Q: What does r2SCAN-D4//ωB97X-D3(BJ) give for gaseous AlH3(OH2) (name: aquatrihydridoaluminium) (remark: not checked against measurements; the ion is at best metastable)?
A: The vertical detachment energy of the anion (weakly bound fragments) is 1.62 eV.

Q: What does ωB97M-V//ωB97X-D3(BJ) give for the gas-phase dissociation LaCl2⁺ → LaCl⁺ + Cl (remark: not checked against measurements)?
A: The 0 K dissociation energy is 4.95 eV.

Q: What does LAK on r2SCAN geometries give for an In atom (bonded to 5 O; 3.46 Å from the defect) at interstitial H (charge +1; as a hydroxyl; nearest metals Ga at 2.5 Å, In at 2.7 Å, Ga at 2.9 Å, Ga at 3.2 Å and In at 3.2 Å) in amorphous In-Ga mixed oxide with a molar In-to-Ga ratio of 3:1 (remark: such values missed their lab check, which had only other elements; a learned potential made the glass)?
A: The ¹¹⁵In C_Q is 299 MHz.

Q: What does optB88-vdW//rev-vdW-DF2 give for NHNH* → NHN* + H* on Ir(111) (remark: the same calculation in rev-vdW-DF2 missed its lab check)?
A: The Ea from the adsorbed reactant is 0.88 eV and the apparent activation barrier, referenced to the gas-phase reactant is -1.18 eV.